Relaxed structures from a DFT study of interstitial H near the interface of orthorhombic Hf0.5Zr0.5O2(100) on amorphous Al2O3

They can include metastable forms and reference structures, such as a clean host or a free molecule. Learned potentials proposed many of the starting structures, and made any amorphous part.

A periodic cell (Al54HHf25O181Zr25, net moment 1 μB), relaxed in r2SCAN:
286
Lattice="11.3069 0 0 0.0483 11.343 0 0 0 24.4208" pbc="T T T"
O 7.108 3.966 0.04
O 6.195 1.599 0.084
O 3.614 8.188 0.107
O 7.514 8.704 0.117
O 4.484 10.78 0.092
O 1.383 3.414 0.159
O 4.69 4.485 0.218
O 8.617 6.127 0.156
O 10.074 10.089 0.377
O 8.98 2.182 0.496
O 11.125 6.458 0.511
O 1.811 10.992 0.52
Zr 6.42 11.101 0.941
Zr 1.906 1.655 1.136
Zr 8.862 4.258 1.146
Zr 4.136 6.392 1.051
Zr 11.094 8.329 1.229
Hf 1.069 5.072 1.414
Hf 9.869 0.622 1.546
Hf 5.537 3.046 1.456
Hf 7.543 7.219 1.504
Hf 3.248 9.736 1.458
O 3.784 1.823 1.797
O 8.165 10.95 1.964
O 10.648 4.037 2.068
O 1.546 8.595 2.059
O 5.927 6.164 2.225
O 9.437 7.924 2.415
O 0.409 1.138 2.494
O 2.791 5.639 2.522
O 5.087 10.213 2.467
O 7.306 3.411 2.56
O 6.062 1.217 2.697
O 3.864 7.997 2.724
O 1.628 3.395 2.778
O 8.366 5.674 2.795
O 10.574 10.271 2.85
O 0.367 6.402 3.097
O 7.091 8.539 3.109
O 2.641 10.938 3.12
O 9.387 1.758 3.22
O 4.872 3.937 3.216
Zr 4.348 0.641 3.721
Zr 8.803 9.662 3.708
Zr 11.142 2.892 3.783
Zr 2.108 7.431 3.785
Zr 6.589 5.13 3.867
Hf 7.551 1.843 4.077
Hf 3.068 4.083 4.111
Hf 9.876 6.371 4.077
Hf 5.322 8.655 4.085
Hf 0.799 10.899 4.095
O 3.167 2.017 4.623
O 0.925 8.86 4.635
O 7.702 11.114 4.622
O 9.995 4.337 4.662
O 5.437 6.614 4.699
O 0.137 1.276 5.134
O 2.404 5.82 5.124
O 9.205 8.097 5.092
O 4.682 10.39 5.12
O 6.931 3.532 5.194
O 5.792 1.306 5.372
O 1.304 3.543 5.404
O 8.086 5.835 5.391
O 3.541 8.128 5.363
O 10.346 10.374 5.42
O 8.825 2.017 5.836
O 4.338 4.283 5.843
O 11.12 6.563 5.811
O 6.609 8.846 5.815
O 2.08 11.079 5.832
Zr 1.95 1.781 6.411
Zr 8.738 4.083 6.425
Zr 4.216 6.366 6.406
Zr 10.989 8.635 6.396
Zr 6.5 10.904 6.395
Hf 9.973 0.612 6.727
Hf 0.952 5.13 6.719
Hf 7.747 7.421 6.728
Hf 3.262 9.696 6.734
Hf 5.491 2.875 6.754
O 3.786 1.708 7.306
O 10.576 3.96 7.302
O 6.072 6.247 7.266
O 1.529 8.585 7.27
O 8.308 10.811 7.311
O 0.452 1.101 7.744
O 2.721 5.648 7.709
O 7.257 3.409 7.786
O 9.511 7.947 7.77
O 5.042 10.204 7.801
O 6.152 1.147 8.041
O 8.443 5.665 8.009
O 3.907 7.946 7.966
O 10.636 10.206 8.018
O 1.609 3.374 8.055
O 0.351 6.258 8.439
O 9.394 1.748 8.498
O 4.893 3.974 8.5
O 7.151 8.501 8.487
O 2.686 10.792 8.498
Zr 6.611 5.162 9.036
Zr 2.092 7.375 8.965
Zr 4.399 0.56 9.056
Zr 11.112 2.844 9.066
Zr 8.844 9.709 9.086
Hf 0.823 10.807 9.291
Hf 7.598 1.849 9.431
Hf 3.091 3.973 9.379
Hf 9.884 6.388 9.356
Hf 5.349 8.558 9.421
O 0.836 8.795 9.849
O 3.193 1.941 9.945
O 5.33 6.54 9.856
O 10.071 4.36 10.008
O 7.702 11.159 9.985
O 2.381 5.684 10.245
O 0.186 1.169 10.325
O 7.003 3.586 10.376
O 9.343 8.121 10.43
O 4.755 10.302 10.544
O 8.068 5.904 10.578
O 3.266 8.063 10.569
O 10.291 10.444 10.644
O 5.738 1.339 10.722
O 1.302 3.432 10.729
O 6.838 8.844 11.067
O 8.883 2.016 11.177
O 4.355 4.24 11.219
O 11.099 6.596 11.202
O 2.1 10.861 11.182
Zr 1.891 1.497 11.547
Zr 3.975 6.318 11.586
Zr 11.122 8.775 11.643
Zr 8.628 4.156 11.667
H 5.843 7.622 11.704
Zr 6.542 10.852 11.728
Hf 0.784 5.025 11.873
Hf 8.078 7.434 12.01
Hf 3.445 9.468 12.107
Hf 10.026 0.615 12.177
Hf 5.334 2.759 12.206
O 6.006 6.873 12.35
O 10.45 4.106 12.672
O 2.292 5.941 12.741
O 8.464 10.675 12.73
O 3.433 1.977 12.763
O 1.528 8.53 12.814
O 0.399 1.636 12.953
O 7.096 3.408 12.985
O 8.366 5.72 13.131
O 11.15 10.374 13.12
O 6.12 0.913 13.219
O 9.753 8.104 13.168
O 5.271 9.744 13.249
O 3.848 7.661 13.412
O 9.424 1.977 13.927
O 1.369 3.875 13.922
Al 5.67 7.845 13.944
O 7.454 8.244 13.879
O 2.917 10.445 13.879
Al 10.973 2.972 13.966
O 4.423 3.82 14.12
Al 2.103 7.161 14.073
Al 8.707 9.533 14.12
Al 2.903 2.916 14.18
Al 1.242 9.938 14.19
Al 7.921 2.751 14.38
O 0.327 6.383 14.528
Al 7.71 5.775 14.773
O 5.95 6.103 14.751
Al 10.22 7.383 14.798
Al 6.418 0.347 14.853
Al 4.237 9.973 15.02
Al 4.493 5.194 15.181
O 1.61 8.449 15.299
O 7.799 10.573 15.288
O 8.097 4.165 15.437
Al 0.977 4.955 15.42
O 2.776 5.83 15.356
O 10.053 9.084 15.436
O 6.994 1.837 15.51
O 5.265 8.523 15.532
O 2.381 2.125 15.563
O 10.813 3.868 15.607
O 0.804 11.002 15.635
O 8.948 6.622 15.768
O 5.087 11.34 15.823
Al 1.681 0.927 16.514
O 3.251 9.966 16.534
Al 11.046 10.003 16.603
Al 9.378 4.003 16.675
O 4.471 4.907 16.937
Al 6.127 8.161 17.035
Al 2.233 8.661 16.961
Al 8.23 10.318 16.985
Al 7.329 1.999 17.206
O 1.189 5.23 17.235
O 9.08 2.341 17.284
O 6.663 6.466 17.417
O 7.866 8.645 17.355
Al 2.945 5.674 17.47
O 9.834 10.926 17.46
Al 4.354 11.025 17.506
O 0.484 1.413 17.747
Al 8.571 6.898 17.693
O 7.31 0.307 17.768
O 3.111 7.396 17.772
O 0.739 9.194 17.823
O 2.803 0.66 17.867
O 6.447 3.224 17.935
Al 5.953 4.869 17.91
O 5.352 9.444 17.941
O 8.988 5.09 18.007
Al 10.127 1.228 18.203
O 10.349 7.163 18.259
Al 0.235 5.862 18.603
O 5.067 0.314 19.019
Al 1.65 1.106 19.179
O 3.124 5.36 19.295
Al 0.055 8.352 19.311
Al 6.898 0.118 19.481
O 1.229 7.014 19.493
Al 4.999 9.245 19.625
O 1.671 2.861 19.747
O 5.863 4.966 19.674
O 7.987 6.831 19.717
O 10.188 2.118 19.774
O 10.857 4.747 19.783
Al 3.068 7.255 19.763
O 3.22 9.22 19.841
O 4.999 7.502 19.865
Al 9.044 5.147 19.964
O 0.529 11.205 19.977
O 8.755 0.176 20.051
O 9.834 8.918 20.136
Al 3.049 3.898 20.242
O 4.445 2.852 20.32
O 8.121 3.709 20.319
Al 6.312 6.482 20.346
O 6.8 1.643 20.375
Al 0.076 3.208 20.415
O 6.42 10.026 20.365
O 2.761 0.565 20.519
Al 4.443 1.1 20.454
Al 6.271 3.394 20.455
Al 8.591 1.98 20.644
Al 10.245 10.61 20.662
Al 2.054 10.259 20.75
O 0.828 8.954 20.975
Al 8.91 7.715 21.147
O 9.315 6.006 21.569
O 3.043 7.182 21.802
O 2.509 4.308 21.934
O 5.003 0.313 21.973
O 7.744 8.722 22.046
O 0.206 2.763 22.122
O 6.42 6.272 22.081
Al 6.323 10.314 22.113
O 6.214 3.537 22.272
O 8.728 2.073 22.411
O 0.465 6.364 22.438
Al 0.275 8.123 22.412
O 2.782 10.111 22.42
O 10.299 10.583 22.413
Al 2.126 5.914 22.642
O 5.295 8.908 22.557
Al 3.592 8.566 22.802
Al 1.785 2.99 22.913
O 9.869 8.001 22.902
Al 3.64 0.152 23.111
Al 6.588 7.794 23.118
Al 10.056 6.01 23.295
O 2.729 1.613 23.388
Al 7.266 2.503 23.376
Al 10.177 2.474 23.426
Al 6.045 4.991 23.402
Al 8.847 9.597 23.409
O 7.438 10.888 23.387
O 10.032 4.232 23.773
O 0.817 8.946 23.834
Al 0.25 10.689 23.821
O 11.145 1.107 24.235
O 5.914 6.694 24.335
O 2.412 5.844 24.372

A periodic cell (Al54HHf25O181Zr25, charge -1), relaxed in r2SCAN:
286
Lattice="11.3069 0 0 0.0483 11.343 0 0 0 24.4208" pbc="T T T"
O 7.119 3.971 0.032
O 6.204 1.603 0.077
O 3.626 8.191 0.109
O 7.524 8.706 0.114
O 4.497 10.778 0.091
O 1.397 3.421 0.154
O 4.699 4.489 0.209
O 8.627 6.13 0.156
O 10.087 10.088 0.38
O 8.988 2.182 0.487
O 11.135 6.462 0.503
O 1.825 10.997 0.514
Zr 6.428 11.111 0.95
Zr 1.917 1.663 1.136
Zr 8.869 4.26 1.149
Zr 4.148 6.396 1.052
Zr 11.106 8.327 1.236
Hf 1.08 5.078 1.412
Hf 9.88 0.625 1.547
Hf 5.546 3.05 1.451
Hf 7.553 7.223 1.506
Hf 3.261 9.741 1.464
O 3.795 1.825 1.785
O 8.177 10.955 1.957
O 10.661 4.041 2.056
O 1.56 8.602 2.056
O 5.937 6.166 2.219
O 9.446 7.928 2.412
O 0.423 1.139 2.489
O 7.317 3.414 2.549
O 2.801 5.644 2.517
O 5.1 10.219 2.468
O 6.072 1.221 2.687
O 3.877 8.004 2.726
O 1.639 3.399 2.763
O 8.374 5.678 2.789
O 10.583 10.277 2.857
O 0.377 6.416 3.085
O 7.101 8.544 3.105
O 2.654 10.939 3.12
O 9.4 1.767 3.207
O 4.879 3.941 3.202
Zr 4.361 0.647 3.73
Zr 8.816 9.662 3.721
Zr 11.158 2.896 3.782
Zr 2.125 7.435 3.793
Zr 6.595 5.134 3.868
Hf 7.565 1.846 4.074
Hf 3.075 4.089 4.109
Hf 9.886 6.376 4.077
Hf 5.336 8.661 4.097
Hf 0.814 10.898 4.106
O 3.168 2.023 4.604
O 10.004 4.342 4.644
O 0.947 8.859 4.636
O 7.721 11.12 4.616
O 5.449 6.619 4.691
O 0.151 1.28 5.127
O 2.412 5.827 5.117
O 9.219 8.101 5.09
O 4.696 10.397 5.126
O 6.942 3.534 5.179
O 5.806 1.31 5.351
O 1.309 3.556 5.383
O 8.095 5.84 5.38
O 3.565 8.128 5.377
O 10.375 10.368 5.432
O 8.843 2.016 5.819
O 4.356 4.294 5.817
O 11.125 6.566 5.804
O 6.628 8.854 5.806
O 2.097 11.074 5.835
Zr 1.951 1.789 6.413
Zr 8.747 4.088 6.418
Zr 4.234 6.365 6.412
Zr 11.021 8.631 6.421
Zr 6.51 10.916 6.4
Hf 9.979 0.61 6.736
Hf 5.506 2.884 6.748
Hf 0.951 5.14 6.726
Hf 7.771 7.432 6.727
Hf 3.272 9.696 6.76
O 3.804 1.722 7.265
O 10.565 3.985 7.294
O 6.086 6.264 7.26
O 1.559 8.563 7.281
O 8.326 10.792 7.298
O 0.462 1.082 7.737
O 2.732 5.644 7.695
O 7.277 3.416 7.771
O 9.534 7.949 7.765
O 5.074 10.198 7.815
O 6.174 1.158 8.01
O 1.556 3.366 7.998
O 8.465 5.678 7.991
O 3.94 7.93 8.005
O 10.661 10.192 8.041
O 0.385 6.286 8.447
O 9.39 1.74 8.474
O 4.909 4.002 8.459
O 7.176 8.492 8.473
O 2.71 10.76 8.5
Zr 6.658 5.167 9.023
Zr 2.163 7.375 9.036
Zr 4.429 0.589 9.071
Zr 11.084 2.839 9.074
Zr 8.848 9.723 9.099
Hf 3.067 3.981 9.289
Hf 0.852 10.817 9.302
Hf 9.902 6.39 9.361
Hf 5.391 8.582 9.449
Hf 7.591 1.869 9.458
O 3.074 1.875 9.795
O 5.44 6.531 9.931
O 0.952 8.796 9.909
O 10.05 4.373 9.987
O 7.72 11.187 9.975
O 2.437 5.722 10.226
O 0.192 1.163 10.316
O 7.029 3.623 10.364
O 9.338 8.125 10.423
O 4.76 10.346 10.535
O 8.071 5.94 10.565
O 10.323 10.424 10.639
O 5.743 1.398 10.694
O 1.245 3.461 10.675
O 3.57 8.061 10.652
O 6.808 8.918 11.02
O 8.95 2.023 11.141
O 4.022 3.978 11.056
O 11.129 6.592 11.194
O 2.12 10.892 11.203
Zr 1.939 1.562 11.508
Zr 4.168 6.083 11.648
Zr 11.105 8.758 11.648
Zr 8.616 4.194 11.684
Zr 6.505 10.956 11.726
Hf 0.804 5.024 11.884
Hf 7.941 7.493 11.965
Hf 3.415 9.505 12.103
Hf 10.061 0.629 12.157
H 5.987 7.206 12.339
Hf 5.307 3.029 12.358
O 5.531 5.021 12.536
O 10.451 4.112 12.704
O 2.354 5.879 12.734
O 8.465 10.718 12.706
O 3.415 1.988 12.784
O 1.551 8.51 12.79
O 0.437 1.651 12.906
O 7.309 3.228 12.961
O 8.279 5.769 13.104
O 9.695 8.1 13.12
O 11.148 10.342 13.116
O 6.073 0.933 13.235
O 5.213 9.784 13.212
O 3.893 7.63 13.392
O 7.414 8.306 13.838
Al 5.651 7.904 13.906
O 2.881 10.44 13.898
O 9.542 1.884 14.004
Al 11.023 2.951 13.979
O 1.388 3.859 13.956
Al 2.159 7.141 14.029
Al 8.695 9.56 14.079
Al 2.87 2.818 14.248
Al 1.221 9.904 14.198
Al 8.044 2.678 14.405
O 4.424 3.632 14.355
O 0.316 6.38 14.479
Al 10.174 7.354 14.731
Al 7.68 5.741 14.755
O 5.953 6.178 14.816
Al 6.394 0.373 14.85
Al 4.211 10.008 15.022
Al 4.516 5.181 15.155
O 2.79 5.827 15.347
O 1.641 8.413 15.279
O 7.773 10.576 15.267
O 8.124 4.141 15.429
Al 0.974 4.973 15.405
O 10.033 9.049 15.397
O 7.036 1.828 15.519
O 5.254 8.58 15.512
O 2.243 2.029 15.575
O 10.823 3.875 15.625
O 0.761 10.936 15.649
O 8.918 6.613 15.741
O 5.015 0.029 15.835
O 3.222 9.993 16.542
Al 1.624 0.833 16.56
Al 10.99 9.95 16.597
Al 9.391 3.988 16.688
O 4.478 4.928 16.934
Al 2.223 8.662 16.941
Al 6.106 8.158 17.005
Al 8.188 10.317 16.959
Al 7.327 2.008 17.213
O 1.192 5.261 17.219
O 9.076 2.333 17.331
O 7.847 8.641 17.329
Al 2.953 5.694 17.438
O 6.655 6.475 17.449
O 9.793 10.887 17.449
Al 4.34 11.034 17.514
Al 8.559 6.898 17.662
O 7.282 0.309 17.759
O 0.437 1.335 17.794
O 3.117 7.414 17.767
O 0.725 9.18 17.814
O 2.787 0.657 17.903
Al 5.942 4.875 17.916
O 5.345 9.447 17.933
O 6.436 3.225 17.954
O 8.986 5.095 18.001
Al 10.075 1.168 18.272
O 10.338 7.171 18.255
Al 0.237 5.878 18.587
O 5.057 0.305 19.039
Al 1.629 1.109 19.202
O 3.125 5.371 19.28
Al 0.05 8.354 19.309
Al 6.895 0.128 19.471
O 1.231 7.024 19.485
Al 5.009 9.258 19.621
O 1.676 2.874 19.74
O 5.851 4.969 19.683
O 7.99 6.835 19.727
Al 3.073 7.264 19.748
O 10.208 2.151 19.799
O 10.863 4.77 19.775
O 3.228 9.232 19.847
O 5.003 7.514 19.87
O 8.813 0.212 19.963
Al 9.048 5.164 19.953
O 0.53 11.197 20.009
O 9.833 8.923 20.139
Al 3.061 3.909 20.226
O 4.45 2.849 20.316
O 8.121 3.729 20.314
Al 6.314 6.487 20.341
O 6.828 1.643 20.375
Al 0.092 3.241 20.42
Al 6.276 3.394 20.446
O 6.445 10.034 20.363
O 2.745 0.576 20.547
Al 4.423 1.099 20.464
Al 8.61 2.013 20.638
Al 10.251 10.607 20.669
Al 2.056 10.257 20.761
O 0.83 8.949 20.98
Al 8.914 7.714 21.149
O 9.325 6.006 21.57
O 3.049 7.187 21.801
O 2.527 4.313 21.925
O 5.004 0.312 21.971
O 7.751 8.723 22.047
O 0.225 2.782 22.125
O 6.425 6.275 22.078
Al 6.329 10.318 22.114
O 6.224 3.534 22.267
O 8.742 2.077 22.404
O 0.475 6.358 22.435
Al 0.283 8.116 22.415
O 2.789 10.108 22.426
O 10.284 10.588 22.417
Al 2.139 5.916 22.639
O 5.303 8.911 22.553
Al 3.601 8.565 22.804
Al 1.805 2.998 22.91
O 9.877 8.001 22.899
Al 3.644 0.151 23.118
Al 6.596 7.796 23.117
Al 10.063 6.01 23.296
O 2.745 1.62 23.387
Al 7.281 2.505 23.376
Al 10.191 2.479 23.424
Al 6.053 4.992 23.396
Al 8.853 9.598 23.414
O 7.445 10.892 23.382
O 10.038 4.235 23.77
O 0.823 8.948 23.831
Al 0.257 10.689 23.824
O 11.156 1.108 24.228
O 5.923 6.697 24.331
O 2.424 5.849 24.367

A periodic cell (Al54HHf25O181Zr25, charge +1), relaxed in r2SCAN:
286
Lattice="11.3069 0 0 0.0483 11.343 0 0 0 24.4208" pbc="T T T"
O 7.12 3.957 0.02
O 6.208 1.59 0.078
O 3.622 8.184 0.108
O 7.505 8.72 0.126
O 4.495 10.777 0.091
O 1.394 3.41 0.16
O 4.701 4.483 0.22
O 8.624 6.129 0.151
O 10.083 10.087 0.375
O 9.013 2.179 0.503
O 11.135 6.456 0.515
O 1.823 10.983 0.521
Zr 6.44 11.084 0.921
Zr 4.147 6.387 1.045
Zr 1.924 1.649 1.125
Zr 8.875 4.253 1.132
Zr 11.111 8.329 1.22
Hf 5.552 3.037 1.445
Hf 1.082 5.071 1.406
Hf 9.889 0.619 1.536
Hf 7.553 7.218 1.496
Hf 3.262 9.732 1.455
O 3.8 1.816 1.8
O 8.182 10.953 1.967
O 10.662 4.042 2.066
O 1.559 8.594 2.063
O 5.937 6.173 2.229
O 9.455 7.921 2.415
O 0.428 1.134 2.488
O 7.322 3.408 2.543
O 2.806 5.637 2.521
O 5.104 10.207 2.466
O 6.08 1.213 2.694
O 3.878 7.996 2.733
O 1.649 3.391 2.776
O 8.383 5.671 2.788
O 10.597 10.263 2.852
O 0.39 6.402 3.103
O 7.112 8.539 3.111
O 2.66 10.936 3.123
O 9.412 1.759 3.215
O 4.891 3.935 3.211
Zr 4.365 0.64 3.709
Zr 8.82 9.661 3.695
Zr 11.166 2.889 3.765
Zr 2.128 7.427 3.783
Zr 6.606 5.127 3.853
Hf 7.574 1.841 4.052
Hf 3.087 4.085 4.1
Hf 9.893 6.378 4.06
Hf 5.341 8.657 4.079
Hf 0.82 10.897 4.088
O 3.195 2.022 4.628
O 7.733 11.117 4.626
O 10.025 4.342 4.652
O 5.467 6.617 4.706
O 0.965 8.861 4.652
O 0.173 1.278 5.128
O 2.436 5.823 5.131
O 9.236 8.1 5.094
O 4.706 10.391 5.125
O 6.962 3.525 5.173
O 5.818 1.302 5.367
O 1.327 3.556 5.406
O 8.107 5.836 5.377
O 3.575 8.126 5.391
O 10.382 10.373 5.43
O 8.87 2.019 5.821
O 4.371 4.292 5.837
O 11.144 6.564 5.818
O 6.645 8.855 5.806
O 2.107 11.081 5.84
Zr 1.967 1.794 6.4
Zr 8.794 4.077 6.377
Zr 4.252 6.362 6.403
Zr 11.031 8.631 6.397
Zr 6.538 10.907 6.377
Hf 10.009 0.618 6.716
Hf 5.513 2.869 6.724
Hf 0.99 5.147 6.722
Hf 7.788 7.431 6.701
Hf 3.275 9.703 6.731
O 3.805 1.725 7.306
O 10.615 3.971 7.306
O 6.111 6.261 7.279
O 1.571 8.574 7.299
O 8.344 10.834 7.315
O 0.479 1.11 7.743
O 7.293 3.399 7.741
O 2.756 5.661 7.719
O 9.541 7.95 7.774
O 5.072 10.207 7.808
O 6.167 1.157 8.04
O 8.52 5.647 7.97
O 3.951 7.939 8.027
O 10.683 10.195 8.028
O 1.643 3.387 8.062
O 7.184 8.536 8.445
O 9.425 1.763 8.494
O 4.931 3.998 8.488
O 0.404 6.286 8.468
O 2.712 10.805 8.507
Zr 6.735 5.09 8.938
Zr 2.149 7.391 9.011
Zr 4.404 0.61 9.051
Zr 11.136 2.864 9.056
Zr 8.877 9.716 9.074
Hf 0.847 10.822 9.299
Hf 7.635 1.82 9.425
Hf 3.131 4.005 9.365
Hf 9.917 6.4 9.364
Hf 5.399 8.686 9.363
O 5.49 6.556 9.869
O 0.958 8.807 9.93
O 3.212 1.979 9.961
O 10.109 4.378 10.045
O 7.713 11.153 9.98
O 2.489 5.734 10.25
O 0.212 1.189 10.311
O 7.051 3.573 10.33
O 9.322 8.121 10.431
O 8.058 5.9 10.531
O 4.748 10.348 10.506
O 10.32 10.442 10.634
O 5.751 1.353 10.736
O 1.316 3.482 10.736
O 3.567 8.039 10.679
H 5.916 6.662 10.783
O 6.783 8.868 11.001
O 8.895 2.009 11.181
O 4.362 4.228 11.247
O 11.112 6.607 11.202
O 2.123 10.913 11.2
Zr 1.879 1.553 11.552
Zr 8.598 4.161 11.662
Zr 3.949 6.231 11.732
Zr 11.081 8.766 11.663
Zr 6.522 10.848 11.723
Hf 0.7 4.999 11.913
Hf 7.944 7.443 11.98
Hf 3.381 9.528 12.112
Hf 10.009 0.608 12.189
Hf 5.31 2.716 12.25
O 5.894 6.808 12.268
O 10.394 4.09 12.719
O 8.447 10.667 12.711
O 3.412 1.96 12.803
O 2.237 5.919 12.758
O 1.519 8.529 12.802
O 0.382 1.634 12.95
O 7.089 3.367 12.979
O 8.299 5.718 13.098
O 11.13 10.357 13.121
O 6.081 0.887 13.235
O 9.689 8.089 13.152
O 5.19 9.734 13.157
O 3.8 7.626 13.451
O 7.376 8.268 13.808
O 9.415 1.928 13.945
O 1.332 3.866 13.918
Al 5.618 7.806 13.862
O 2.878 10.432 13.906
Al 10.95 2.942 13.999
O 4.381 3.836 14.119
Al 2.064 7.153 14.095
Al 8.666 9.517 14.102
Al 2.869 2.917 14.208
Al 1.203 9.931 14.216
Al 7.919 2.724 14.383
O 0.287 6.367 14.515
Al 7.677 5.742 14.76
O 5.924 6.092 14.757
Al 10.176 7.374 14.782
Al 6.386 0.344 14.876
Al 4.201 9.948 15.036
Al 4.464 5.2 15.201
O 1.562 8.439 15.306
O 7.76 10.556 15.272
O 8.101 4.144 15.426
Al 0.945 4.946 15.433
O 2.736 5.818 15.359
O 10.023 9.076 15.414
O 6.966 1.837 15.513
O 5.26 8.523 15.476
O 2.315 2.142 15.585
O 10.796 3.841 15.626
O 0.766 11 15.641
O 8.896 6.625 15.739
O 5.04 11.332 15.815
Al 1.627 0.93 16.532
O 3.219 9.943 16.541
Al 11.004 9.992 16.601
Al 9.36 3.971 16.695
O 4.435 4.896 16.947
Al 6.099 8.149 16.997
Al 2.194 8.649 16.972
Al 8.192 10.305 16.973
Al 7.301 1.994 17.213
O 1.158 5.229 17.24
O 9.049 2.319 17.316
O 7.836 8.631 17.332
O 6.632 6.457 17.412
O 9.79 10.907 17.448
Al 2.913 5.665 17.487
Al 4.316 11.012 17.507
O 7.262 0.294 17.747
Al 8.539 6.892 17.684
O 0.432 1.389 17.771
O 3.089 7.388 17.767
O 0.706 9.195 17.822
O 2.771 0.655 17.866
O 6.417 3.221 17.941
Al 5.921 4.867 17.915
O 5.33 9.43 17.915
O 8.97 5.087 17.999
Al 10.076 1.185 18.263
O 10.32 7.167 18.25
Al 0.206 5.869 18.603
O 5.038 0.282 19.027
Al 1.62 1.108 19.186
O 3.103 5.363 19.304
Al 11.336 8.354 19.307
Al 6.882 0.114 19.466
O 1.208 7.021 19.484
Al 4.992 9.251 19.607
O 1.66 2.867 19.741
O 5.834 4.966 19.676
O 7.968 6.827 19.714
O 10.184 2.145 19.795
O 10.837 4.76 19.788
Al 3.053 7.261 19.763
O 3.208 9.226 19.83
O 4.982 7.508 19.864
O 8.784 0.201 19.973
Al 9.025 5.151 19.963
O 0.51 11.203 19.981
O 9.812 8.92 20.135
Al 3.044 3.894 20.24
O 4.434 2.839 20.305
O 8.096 3.718 20.315
Al 6.291 6.482 20.343
O 6.801 1.634 20.365
Al 0.074 3.228 20.422
Al 6.252 3.387 20.438
O 6.432 10.016 20.351
O 2.736 0.568 20.525
Al 4.417 1.089 20.452
Al 8.586 1.999 20.638
Al 2.042 10.257 20.748
Al 10.237 10.607 20.66
O 0.811 8.956 20.972
Al 8.895 7.712 21.142
O 9.301 6.007 21.57
O 3.028 7.186 21.799
O 2.515 4.303 21.935
O 4.999 0.303 21.962
O 0.212 2.767 22.125
O 6.407 6.272 22.078
O 7.739 8.719 22.051
Al 6.322 10.304 22.1
O 6.192 3.531 22.259
O 8.722 2.072 22.407
O 0.462 6.354 22.437
Al 0.273 8.113 22.405
O 2.776 10.108 22.418
O 10.278 10.585 22.41
Al 2.125 5.909 22.638
O 5.29 8.906 22.554
Al 3.586 8.563 22.799
Al 1.792 2.985 22.911
O 9.869 8 22.902
Al 3.643 0.144 23.109
Al 6.581 7.794 23.116
Al 7.246 2.5 23.346
Al 10.055 6.008 23.286
O 2.739 1.61 23.391
Al 10.181 2.47 23.419
Al 6.048 4.987 23.391
Al 8.851 9.596 23.403
O 7.438 10.888 23.372
O 10.037 4.231 23.766
O 0.821 8.942 23.824
Al 0.255 10.684 23.809
O 11.161 1.099 24.222
O 5.928 6.69 24.338
O 2.422 5.842 24.368
